DFT results

With HSEsol, we obtain for β-Si3N4 a theoretical bandgap of 5.68 eV. Experiment gives Si3N4 (amorphous) a band gap of 5.0 eV (approximate value).
Calculations on MoSeTe (P63mc) with DFT-LDA yield a theoretical bandgap of 0.56 eV.
With r2SCAN meta-GGA, we obtain for Mo12IrRhNi2 (#202) a theoretical bandgap of 0.00 eV.
Calculations on the SnSeTe(11-20) surface (#156) (film thickness 8.3 Å) with r2SCAN meta-GGA yield a theoretical bandgap of 0.00 eV.